With r²SCAN, we obtain for a Ti_In center in AlInMgTe4 (space group I-4) (substitution level 1/5) a ΔE_sub of -0.08 eV.
With HSE, we obtain for Zn substituting for In in CuAu-ordered CuInS2 (space group P-4m2) (1 in 8) (remark: doubtful: it includes the strain energy of another functional's geometry) a ΔE_sub of 0.58 eV.
Calculations on Sn substituting for Mg in ilmenite-type MgGeO3 (space group R-3) (1 in 8) with GGA-PBEsol yield a ΔE_sub of 5.53 eV.
Calculations on Ti substituting for Fe (site 2 of 2) in FeSi2 (space group Cmce) (1 in 8) with HSE (remark: doubtful: the cell isn't fully relaxed) yield a ΔE_sub of 1.50 eV.
With optB88-vdW, we obtain for a Sn_P center in rocksalt indium phosphide (space group Fm-3m) (substitution level 1/27) (remark: doubtful: it includes the strain energy of another functional's geometry) a ΔE_sub of 0.39 eV.
Calculations on Al substituting for In in Cu2InGaTe4 (space group I-42m) (1 in 4) with SOGGA11 yield a ΔE_sub of -0.57 eV.
Calculations on a Ga_Sn center (next to 4 S and 2 Te) in PtS6Sn3Te2 (space group Cm) (substitution level 1/12) with GGA-PBEsol yield a ΔE_sub of -0.04 eV.
With SOGGA, we obtain for Au substituting for Zn (site 1 of 2) in SrAg6Zn6 (space group C2/m) (1 in 12) (remark: doubtful: it includes the strain energy of another functional's geometry) a ΔE_sub of -0.40 eV.
With r²SCAN, we obtain for P substituting for Si (site 1 of 3) in GeSi5C5Sn (space group P3) (1 in 15) a ΔE_sub of 1.89 eV.
With DFT-LDA, we obtain for a Sb_Te center (site 3 of 7) in Cd3Te7Zn4 (space group P1) (substitution level 1/14) (remark: doubtful: it includes the strain energy of another functional's geometry) a ΔE_sub of 1.37 eV.
Calculations on Be substituting for In in antiperovskite Sc3InN (space group Pm-3m) (1 in 8) with HSE (remark: doubtful: it includes the strain energy of another functional's geometry) yield a ΔE_sub of 1.51 eV.
With GGA-PBEsol, we obtain for a Co_Ni center (site 1 of 2) in AgAl4Ni3 (space group P4/mmm) (substitution level 1/12) a ΔE_sub of 0.21 eV.
Calculations on a Bi_Se center (site 2 of 3) in monoclinic gallium(III) selenide (substitution level 1/30) with GGA-PBEsol yield a ΔE_sub of 1.80 eV.
With PET-MAD-S 1.6 (machine-learned potential), we obtain for a P_As center in AsLa4S2Sn (space group P2/m) (substitution level 1/4) a ΔE_sub of 0.03 eV.
Calculations on a Sc_Cd center in stannite CdCu2SiTe4 (space group I-42m) (substitution level 1/4) with SevenNet-0 (machine-learned potential) yield a ΔE_sub of -1.25 eV.
With DFT-LDA, we obtain for a Fe_Al center (4-fold site) in Al2C5Hf2Zr2 (space group Cm) (substitution level 1/6) (remark: doubtful: it includes the strain energy of another functional's geometry) a ΔE_sub of 1.21 eV.